Simulation summary

formula & space group & theory & V/N [Å3/atom] \\
\hline
Zr$_{2}$Co$_{2}$Si & C2/c & r2SCAN & 15.2 \\